DFT-HSE06 gives a neutral missing S atom in laffittite (AgHgAsS3) a net magnetic moment of the vacancy supercell relative to the pristine supercell of 0.00 μ_B.
DFT-r2SCAN predicts that a neutral missing Ga atom in NdGaSb2 [I-42d] (remark: 4f moments left out) has a net magnetic moment of the vacancy supercell relative to the pristine supercell of 0.00 μ_B.